Calculated properties

At the r²SCAN with semicore states level, an O atom (bonded to 2 Ga and 1 Zn at 1.81 to 1.96 Å) in a-In–Ga–Zn–O with cation ratio In:Ga:Zn = 3:2:1 (pristine, quenched model 7) (remark: such values missed their lab check; a learned potential made the glass) shows a C_Q(¹⁷O) of 5.55 MHz. At the harmonic transition-state theory on optB88-vdW//rev-vdW-DF2 level, the reaction Ir(Cp)* + O* → Ir(cyclo[CCHCHCHCH])* + OH* on Ir(100) (remark: the same calculation in rev-vdW-DF2 missed its lab check on barriers) shows a log10 of the forward rate constant in site⁻¹ s⁻¹ at 200 °C and unit coverages of -2.7, a log10 of the forward rate constant in site⁻¹ s⁻¹ at 300 °C and unit coverages of -0.1 and a log10 of the forward rate constant in site⁻¹ s⁻¹ at 400 °C and unit coverages of 1.7.